Calculated properties

r²SCAN run on Sc7As3 (I4/mcm) finished: volume = 21 Å³ per atom
r²SCAN run on TaHfN2 (Pbcm), Se as a dilute alloying solute finished: heat of solution of Se on N's site = 3.33 eV, heat of solution of Se on N's site at saturation = 5.14 eV, change of volume by one atom of Se on N's site = 15.0 Å³
r²SCAN run on Hf4SiC2 (Cmcm) finished: bulk modulus = 185 GPa
r²SCAN run on Y166 (P6/mmm) finished: lowest plasma frequency of any direction = 3.25 eV, highest plasma frequency of any direction = 3.92 eV, plasma frequency along a = 3.92 eV, plasma frequency along b = 3.92 eV, plasma frequency along c = 3.25 eV, root-mean-square Fermi velocity = 4.28 10⁵ m/s
r²SCAN run on MoTa8Tm7C16 (P-1) finished: density = 12.19 g/cm³, energy above competing phases = 21 meV/atom, states at Fermi level = 0.22 per eV per atom
HSE run on MgSnB2O6 (R-3) finished: complexity factor of the electrons in HSE06 = 1.1, electron mass in HSE06, in the lightest direction = 0.57 mₑ, electron mass in HSE06, in the heaviest direction = 1.37 mₑ, least vertical distance from the electrons' band to the next, near its edge, in HSE06 = 2.71 eV, assured complexity factor of the electrons in HSE06 = 1.1, assured density-of-states mass of the electrons in HSE06 = 0.74 mₑ
r²SCAN+rVV10 run on AuLi2Ge (110) surface (F-43m) finished: work function = 4.1 eV
r²SCAN, harmonic run on HgAgBa (P-6m2) finished: lowest optical phonon at Γ (negative if imaginary) by r2SCAN = 57 cm⁻¹, highest phonon at Γ without the LO shift by r2SCAN = 108 cm⁻¹, lowest phonon among the waves that double the cell (negative if imaginary) by r2SCAN = 18 cm⁻¹, most imaginary phonon (negative, or 0 if there is none) by r2SCAN = 0 cm⁻¹, top of the phonon spectrum by r2SCAN = 118 cm⁻¹, mean phonon frequency by r2SCAN = 69 cm⁻¹
r²SCAN run on Cu7CaP8N16 (103) surface (I-4) finished: surface energy = 0.7 J/m²
r²SCAN run on MnGaAl2 (I4/mmm), (111) surface finished: surface energy = 1.0 J/m²
r²SCAN run on Nb4Ti3Ba2O18 (P21/c) finished: density = 5.21 g/cm³, energy above competing phases = -3 meV/atom, cohesive energy = 6.71 eV/atom
r²SCAN run on ThCr2Si2-type Ir2YSi2, species: O2 finished: energy given off on taking up O2 = 9.04 eV per molecule, mass that the first step takes up as O2 = 5.6 %
r²SCAN run on La2Cu7Al3 (P2/m) finished: mean energy of a set of vacancies = 1.36 eV
band alignment in G0W0 (on r²SCAN's bands) run on Ga2ZnGeAs4 (110) surface (I-42m) finished: ionisation energy by G0W0 = 5.71 eV, electron affinity by G0W0 = 4.39 eV
r²SCAN run on diarsenic pentaselenide (001) surface (P-1) finished: ionization energy = 5.8 eV
r²SCAN+rVV10 run on Mg2BN2Br (C2/c) finished: depth of the self-trapped hole's level = 0.91 eV, hole self-trapping energy = 0.29 eV
r²SCAN run on Ni9Mn2Mg (P4/mmm) finished: magnetic moment = 1.0 μB per atom
r²SCAN+rVV10 run on GaCsS2-mC16 (010) surface finished: semilocal electron affinity = 1.26 eV, semilocal ionisation energy = 5.01 eV
HSE06+D3 run on In2Mg2Se4S (P-3m1) finished: calculated band gap = 1.8 eV
r²SCAN run on CuAl2-type dimanganese boride (111) surface finished: surface energy = 2.8 J/m²
r²SCAN run on BaAl2O7B2 (R32) finished: shear modulus = 29 GPa, Young's modulus = 80 GPa
r²SCAN run on PtIn8(PF6)7F6 (P1), (01-1) surface (remark: perhaps lowered by a distortion) finished: surface energy = 0.1 J/m²
GGA-PBEsol run on trinickel boride (010) surface (Pnma), spin polarization neglected finished: work function = 4.4 eV
a learned potential, on slabs that it relaxed and DFT didn't run on β-MgMoO4 (C2/m) finished: mean surface energy of the equilibrium shape, from slabs that a learned potential relaxed and DFT didn't = 0.44 J/m², share of the equilibrium shape on its main form of face, from slabs that a learned potential relaxed and DFT didn't = 70 %, flatness of the equilibrium shape, from slabs that a learned potential relaxed and DFT didn't = 1.02, elongation of the equilibrium shape, from slabs that a learned potential relaxed and DFT didn't = 1.552, sphericity of the equilibrium shape, from slabs that a learned potential relaxed and DFT didn't = 0.80
r²SCAN run on In2Se2S (I41md), F at an interstitial site (remark: may include the filling of a band) finished: binding energy of one added F atom = 2.07 eV
r²SCAN+rVV10 run on Ga2SiSe (I-42d), neutral vacancy on the Ga sublattice finished: change of the net moment by a vacancy = 0.00 μB
r²SCAN run on CaMgAl (Imma), (101) surface finished: work function = 3.0 eV
HSE run on scheelite-type SrMoO4 (I41/a) finished: calculated least direct gap = 5.16 eV, calculated band gap with spin-orbit coupling = 5.15 eV
r²SCAN run on Bi3CdZr5 (P63/mcm) finished: calculated band gap = 0.0 eV
r²SCAN run on SnBaLi2Te4 (I-42m) finished: volume = 34 Å³ per atom
r²SCAN run on CuTaTi (103) surface (P4/nmm) finished: work function = 4.4 eV
r²SCAN run on ZnBe2Ru (111) surface (P4/mmm) finished: surface energy = 1.9 J/m²